First-principles data

## clean β-Si3N4(0001) surface, etch step SF4(g) → 3 F (each on 1 Si) + SF (on 1 N), with the surface's Si-N parted (SF4 breaking its S-F bond), 1.50 nm² surface cell
RPBE//r²SCAN+rVV10 results
remark: not checked against measurements; the surface is metastable, as it has a lower form
relative energy of the product (separated reactants = 0): -6.70 eV

## breakdown of CF2C(O)CC(CF)O already adsorbed on copper (111) into CF2C(O)CCO* and CF*
optB88-vdW//rev-vdW-DF2 results
remark: not checked against measurements
ΔE_r (each adsorbed species calculated separately): 0.05 eV

## (001)-(2×1) surface of Si, clean away from the reaction site, reaction SiH2Cl* → SiHCl* + H* (decomposition of an adsorbed fragment; the group's H moves to a surface Si atom that is three or more bonds from its site, and its Si atom bonds to a surface Si atom that is two bonds from its site) at the two atoms of one dimer (Ge-SiH2Cl and Ge-Cl), 2.36 nm² surface cell
HSE06-D3(BJ)//r²SCAN+rVV10 results
remark: not checked against measurements; other bonds change too
reaction energy (negative = exothermic): -0.85 eV

## cyclo[C(CH2CH3)(O)CHCHCHCH](ads) + O(ads) → cyclo[C(CH2CH3)(O)CHCCHCH](ads) + OH(ads) on Rh(211)
optB88-vdW//rev-vdW-DF2 results
remark: not checked against measurements
ΔE_r (each adsorbed species calculated separately): 0.17 eV

## reaction W(N(CH3)2)* → W* + N(CH3)2* on Si-terminated tetragonal WSi2(112)
RPBE//rev-vdW-DF2 results
remark: this method puts whole depositions too far uphill
ΔE_r (each adsorbed species calculated separately): 0.75 eV

## reaction Ru(Me-amd)* → Ru* + Me-amd* on Ru(0001), Me-amd: N,N'-dimethylacetamidinate
RPBE//rev-vdW-DF2 results
remark: this method puts whole depositions too far uphill
ΔE_r (each adsorbed species calculated separately): -0.21 eV

## organosilicate glass (SiCOH) with 25% of the bridging O atoms replaced by CH2 (Si32C16O48H32 supercell), reaction Si-O + HBr → Si-Br + H-O of one molecule with one Si-O bond, at one Si–O–Si linkage of 130°, 1.63 Å breaking bond selected for a low-energy saddle point, target Si bonded to 3 O and 1 C, leaving O to 2 Si
rev-vdW-DF2 on r²SCAN+rVV10 geometries results
remark: the same calculation in r2SCAN+rVV10 missed its lab check on reaction energies; the glass is a bond-switching model; the attacked bond doesn't fully break
Δ_rE relative to the infinitely separated molecule and glass, negative if exoergic: 0.48 eV

## the reaction Mo(CH2CHCH2)Cp(CO)2* → Mo(cyclo[CCHCHCHCH])(CH2CHCH2)(CO)2* + H* on Mo(321)
r²SCAN+rVV10//rev-vdW-DF2 results
remark: this method puts whole depositions too far uphill
ΔE_r (each adsorbed species calculated separately): -1.13 eV

## surface reaction Ir(CO)3_ads → Ir(CO)2_ads + CO_ads at the Al/Ir-terminated (110) surface of IrAl
optB88-vdW//rev-vdW-DF2 results
remark: this method puts whole depositions too far uphill
ΔE_r (each adsorbed species calculated separately): -0.56 eV

## Hf(NH3)Cl4* dissociation to Hf(NH2)Cl4* + H* on the HfN(100) surface exposing both Hf and N
RPBE//rev-vdW-DF2 results
remark: this method puts whole depositions too far uphill; the program warned about an electronic state
ΔE_r (each adsorbed species calculated separately): -0.68 eV

## Si(100)-(2×1):H with one H per dimer atom, reaction MoO2Cl2 → MoO2Cl* + Cl* (opening one of the surface's Si-Si bonds), 1.18 nm² supercell
rev-vdW-DF2//r²SCAN+rVV10 results
remark: not checked against measurements; other bonds change too
final-state energy with products adsorbed, relative to reactants at infinite separation: 0.02 eV

## RhCl2* dissociation to RhCl* + Cl* on the RhAl(110) surface exposing both Al and Rh
r²SCAN+rVV10//rev-vdW-DF2 results
remark: this method puts whole depositions too far uphill
ΔE_r (each adsorbed species calculated separately): 0.18 eV

## α-cristobalite SiO2(101) with 4.9 NH2 per nm², reaction aniline → NHPh* + H* (by N-H scission, opening one of the surface's Si-O bonds), 1.63 nm² cell
r²SCAN+rVV10 results
remark: not checked against measurements; the slab has a lower form; the surface is metastable, as it has a lower form
final-state energy with products adsorbed, relative to reactants at infinite separation: 0.76 eV

## SiH2Cl* dissociation to SiH2* + Cl* on the NiSi(111) surface exposing both Ni and Si
optB88-vdW//rev-vdW-DF2 results
remark: not checked against measurements
ΔE_r (each adsorbed species calculated separately): -0.46 eV

## conversion of cyclo[CH(SiCl2)CHCHCHCH]* to cyclo[CH(SiCl)CHCHCHCH]* + Cl* over IrSi(011) (Si-terminated, axes chosen so that b < a < c)
RPBE//rev-vdW-DF2 results
remark: not checked against measurements
ΔE_r (each adsorbed species calculated separately): -0.17 eV

## loss of one F atom from adsorbed SiClF to the surface, forming SiCl* and F*, on Si-terminated NbSi2(10-12)
rev-vdW-DF2 results
remark: not checked against measurements
ΔE_r (each adsorbed species calculated separately): -0.39 eV

## wurtzite CoO(0001) with 5.7 bridging OH per nm² (a model of cobalt's native oxide), reaction O-H* + Hf(NMe2)4 → O-Hf(NMe2)3* + HNMe2 (Hf(NMe2)4 = tetrakis(dimethylamido)hafnium) at a full inhibitor layer of aniline (bound by aniline + OH* → C6H6N* + H2O; 3.6 per nm²), 1.40 nm² cell
optB88-vdW//r²SCAN+rVV10 results
remark: not checked against measurements; a product has no bond to the surface, and might desorb; a surface atom is drawn up, over an unknown barrier; this method nearly closes the oxide's gap
final-state energy with products adsorbed, relative to reactants at infinite separation: -1.00 eV
overall reaction energy, separated reactants to separated products: -0.56 eV

## the reaction PF3* → PF2* + F* on Al/Co-terminated CoAl(110)
r²SCAN+rVV10//rev-vdW-DF2 results
remark: not checked against measurements; the slab's lower magnetic state isn't used
ΔE_r (each adsorbed species calculated separately): -0.46 eV

## Nb(110) with 3.3×10¹⁴ Cl/cm² on its terrace, etch step *NbOCl + *Cl → NbOCl2(g) (the Nb is an adatom, and takes Cl from the terrace), 1.23 nm² surface cell
RPBE//r²SCAN+rVV10 results
remark: not checked against measurements; the open-shell product is less sure
reaction energy including product desorption: 3.40 eV
product desorption energy: 2.88 eV
product desorption energy from the most stable adsorption geometry found: 3.05 eV

## reaction Al(CH3CH(CH2)CH3)2(Cp)* → Al(CH3CH(CH2)CH3)2* + (Cp)* on Al-terminated Al3Ta(110)
RPBE//rev-vdW-DF2 results
remark: this method puts whole depositions too far uphill
ΔE_r (each adsorbed species calculated separately): -0.86 eV

## hydroxylated rutile SnO2 (110) surface with terminal and bridging OH densities of 4.7 and 4.7 nm⁻² respectively, reaction O-H* + O-GaMe2* → (O)2GaMe* + CH4 (later ligand exchange; following O-H* + GaMe3 → O-GaMe2* + CH4; the grafted Ga is bonded to one O and one OH of the surface), 1.29 nm² surface cell
ωB97M-V//r²SCAN+rVV10 results
remark: not checked against measurements; other bonds change too; sensitive to the slab's thickness
ΔE_rxn (separated products): 0.79 eV
pre-desorption reaction energy (to adsorbed products): 0.72 eV
desorption energy of the gaseous product: 0.07 eV

## CH2CH* → CH2* + CH* on Si-terminated C54-TiSi2(111)
rev-vdW-DF2 results
remark: not checked against measurements
ΔE_r (each adsorbed species calculated separately): 0.21 eV

## decomposition of *CCCCC to *CCCC and *C over PtSi(011) with Si termination (axis convention b < a < c)
rev-vdW-DF2 results
remark: not checked against measurements
ΔE_r (each adsorbed species calculated separately): 0.98 eV

## the reaction SiI* + H* → HI* + Si* on Si-terminated hexagonal MoSi2(10-11)
optB88-vdW//rev-vdW-DF2 results
remark: not checked against measurements
ΔE_r (each adsorbed species calculated separately): 1.33 eV

## SiH_ads → H_ads + Si_ads step on the Si-terminated CoSi2(111) surface
optB88-vdW//rev-vdW-DF2 results
remark: not checked against measurements
ΔE_r (each adsorbed species calculated separately): 0.07 eV

## amorphous HfO2 with 6.7 F per nm², reaction SiMe3(NMe2) → SiMe3* + NMe2* (SiMe3(NMe2) = (dimethylamino)trimethylsilane), 1.19 nm² cell
r²SCAN+rVV10 results
remark: not checked against measurements; one patch of a glass that a learned potential made; the slab has a lower form
final-state energy with products adsorbed, relative to reactants at infinite separation: -1.24 eV

## bare tungsten(110), reaction Hf(NMe2)4 → C8H23HfN4* + H* (by C-H scission; Hf(NMe2)4 = tetrakis(dimethylamido)hafnium) at a full inhibitor layer of isopropanol (bound by iPrOH → C3H7O* + ½ H2; 4.0 per nm²), less one molecule per cell,, 1.48 nm² supercell
optB88-vdW//r²SCAN+rVV10 results
remark: not checked against measurements
final-state energy with products adsorbed, relative to reactants at infinite separation: -0.69 eV

## bare tetragonal W2N(001), of the β-Mo2N type, reaction H2 → H* + H* (with one H going to the surface's N), 1.46 nm² supercell
RPBE//r²SCAN+rVV10 results
remark: not checked against measurements; its electronic state is in doubt; the slab has a lower form
E(adsorbed products) − E(separated reactants), with the surface annealed: -0.18 eV

## splitting of an adsorbed NHNH molecule into 2 NH adspecies on Ir(111)
r²SCAN+rVV10//rev-vdW-DF2 results
remark: not checked against measurements
ΔE_r (each adsorbed species calculated separately): -1.66 eV

## the reaction MoO(OH)* → MoO* + OH* on Mo/N-terminated β-Mo2N(001)
r²SCAN+rVV10//rev-vdW-DF2 results
remark: this method puts whole depositions too far uphill
ΔE_r (each adsorbed species calculated separately): 1.48 eV

## a-Si2N2O surface with 1.7 NH2 nm⁻², 3.4 OH nm⁻² and 3.4 NH nm⁻², reaction O-H* + B2H6 → O-BH2* + BH3* + H2 (with further changes of bonds), 1.18 nm² supercell
rev-vdW-DF2//r²SCAN+rVV10 results
remark: not checked against measurements; its edge-sharing tetrahedra may be unusually reactive; one patch of a glass that a learned potential made; other bonds change too; the gaseous product is hardly bound there; the slab has a lower form
final-state energy with products adsorbed, relative to reactants at infinite separation: -0.20 eV